| formula | symmetry | functional | result |
|---|---|---|---|
| Al1 C2 P1 Ti4 | P-6m2, No. 187 | r²SCAN | mean Bader atomic volume of titanium 9.4 Å3; mean Bader atomic volume of aluminum 23.1 Å3; mean Bader atomic volume of carbon 13.3 Å3; mean Bader atomic volume of phosphorus 18.9 Å3 |
| K2Co3F8 | C2/m | r2SCAN+U | Nv at room temperature 7.3e+20 per cm³; splitting between the top valence band and the next same-spin band 0.01 eV; depth of the opposite-spin valence-band top below the VBM 0.68 eV |
| La1 Sn1 Te1 | I4/mmm, No. 139 | r2SCAN+rVV10 | intraband plasma frequency 4.28 eV; root mean square (RMS) electron velocity on the Fermi surface 6.23 ×10⁵ m/s; bulk resistivity × electron mean free path 21.1 ×10⁻¹⁶ Ω m²; smallest principal plasma frequency 1.59 eV; Drude plasma energy (maximum over directions) 5.12 eV; product of bulk resistivity and mean free path (ρ0λ) along the optimal axis 15.4 ×10⁻¹⁶ Ω m² |
| Cu1 Ga3 Pd2 Zn3 | P-62m, No. 189 | r²SCAN | unscreened intraband plasma energy 5.99 eV; minimum Drude plasma frequency over polarization directions 5.46 eV; position of the lowest plasmon resonance 13.73 eV; −ε1/ε2 at 633 nm 0.47; opaque-surface solar absorptance α_sol 29 %; luminous transmittance of a 10 nm thick film 17 % |